{"formula": "orthorhombic Cu2GeS3", "sg": "Cmc2_1, no. 36", "xc": "r2SCAN, of the electrons alone, at long wavelengths", "refractive index (RI)": 3.197, "optical anisotropy Δn": 0.212}
{"formula": "CaIrO3-type NaMgF3", "xc": "r2SCAN, of the electrons alone, at long wavelengths", "refractive index (RI)": 1.385, "optical anisotropy Δn": 0.009, "lab value": "NaMgF3 (neighborite, Pnma): refractive index 1.364 (at 589 nm, mean index), size of the birefringence 0.003 (at 589 nm)"}
{"formula": "rhombohedral BaHfF6", "sg": "R-3, no. 148", "xc": "r2SCAN, of the electrons alone, at long wavelengths", "refractive index (RI)": 1.544, "optical anisotropy Δn": 0.035}
{"formula": "monoclinic LaB2N3", "sg": "Cm, no. 8", "xc": "r2SCAN, of the electrons alone, at long wavelengths", "refractive index (RI)": 2.351, "optical anisotropy Δn": 0.125}
{"formula": "trigonal Li2ZrN2", "sg": "P-3m1, no. 164", "xc": "r2SCAN, of the electrons alone, at long wavelengths", "refractive index (RI)": 2.610, "optical anisotropy Δn": 0.549}
{"formula": "orthorhombic NaLiWO4", "sg": "Cmcm, no. 63", "xc": "r2SCAN, of the electrons alone", "refractive index (RI)": 1.660, "optical anisotropy Δn": 0.007}
{"formula": "trigonal SrSiTeO6", "sg": "P312, no. 149", "xc": "r2SCAN, of the electrons alone, at long wavelengths", "refractive index (RI)": 1.770, "optical anisotropy Δn": 0.138}
{"formula": "HfOBr2", "sg": "Immm", "xc": "r2SCAN, of the electrons alone, at long wavelengths", "refractive index (RI)": 1.975, "optical anisotropy Δn": 0.249}
{"formula": "NaLiNb2N4", "sg": "R-3m", "xc": "r2SCAN, of the electrons alone, at long wavelengths", "refractive index (RI)": 3.096, "optical anisotropy Δn": 1.347}
{"formula": "monoclinic BiSbS3", "sg": "P2_1/m, no. 11", "xc": "r2SCAN, of the electrons alone, at long wavelengths", "refractive index (RI)": 3.144, "optical anisotropy Δn": 0.377}
{"formula": "monoclinic La2InGaO6", "sg": "P2_1/c, no. 14", "xc": "r2SCAN, of the electrons alone, at long wavelengths", "refractive index (RI)": 2.130, "optical anisotropy Δn": 0.031}
{"formula": "monoclinic TlCuZrTe3", "sg": "P2_1/m, no. 11", "xc": "r2SCAN, of the electrons alone, at long wavelengths", "refractive index (RI)": 3.653, "optical anisotropy Δn": 0.766}